compound, system, functional, "shortest adsorbate–surface I–W distance (I of the adsorbate, W of the surface) [Å]", "shortest adsorbate–surface Hf–W distance (Hf of the adsorbate, W of the surface) [Å]", precursor Hf height above the top non-hydrogen atom of the undisturbed layer [Å], Bader charge of the adsorbate [e]
clean W(110), "HfI4 adsorbed on a full inhibitor layer of aniline (bound by aniline → C6H6N* + ½ H2; 2.0 per nm²), less one molecule per cell,, 1.48 nm² of surface per supercell", r2SCAN+rVV10, 2.83, 2.71, 0.0, -0.63